{"compound": "IrPt4", "space_group": "I4/m", "method": "PET-OMat-S (machine-learned potential)", "frequency of the lowest Γ-point optical mode (negative values denote imaginary frequencies) [cm⁻¹]": 92.31}
{"compound": "Ti2Ni2GeSi", "space_group": "R3m", "method": "PBEsol", "frequency of the lowest Γ-point optical mode (negative values denote imaginary frequencies) [cm⁻¹]": 151.7, "lattice thermal conductivity at 300 K, averaged over x, y and z [W m⁻¹ K⁻¹]": 23.52, "in-plane (⊥ c) lattice thermal conductivity at 300 K [W m⁻¹ K⁻¹]": 24.57, "κL along the c axis at 300 K [W m⁻¹ K⁻¹]": 21.43, "average lattice thermal conductivity of the isotopically pure crystal at 300 K [W m⁻¹ K⁻¹]": 25.68}
{"compound": "two-layer pseudowollastonite (calcium metasilicate)", "system": "uniaxial strain ε = +1.2% along [001]", "method": "r²SCAN", "frequency of the lowest Γ-point optical mode (negative values denote imaginary frequencies) [cm⁻¹]": 79.10, "ε∞ (isotropic average)": 2.717, "mean long-wavelength refractive index": 1.648, "observed": "unstrained CaSiO3 (pseudowollastonite, C2/c): refractive index 1.611 (at 589 nm)"}
{"compound": "CNTaW", "space_group": "Pm", "method": "PBEsol", "frequency of the lowest Γ-point optical mode (negative values denote imaginary frequencies) [cm⁻¹]": 169.4}
{"compound": "NbTi₂RuN₄ (niobium titanium ruthenium nitride)", "space_group": "P3m1", "method": "PBEsol", "frequency of the lowest Γ-point optical mode (negative values denote imaginary frequencies) [cm⁻¹]": 129.6}
{"compound": "C₂HgN₂", "space_group": "I4̄2d", "system": "at p = 1 GPa", "method": "HSE06+D3(BJ)", "frequency of the lowest Γ-point optical mode (negative values denote imaginary frequencies) [cm⁻¹]": 40.43}
{"compound": "hexagonal Sb2Te", "space_group": "P-3m1", "system": "+0.75% biaxial strain in the (10-10) plane", "method": "rVV10", "frequency of the lowest Γ-point optical mode (negative values denote imaginary frequencies) [cm⁻¹]": 24.29}
{"compound": "Mo₂Pt₃Ni intermetallic", "space_group": "P6̄m2", "method": "HSEsol", "frequency of the lowest Γ-point optical mode (negative values denote imaginary frequencies) [cm⁻¹]": 56.52}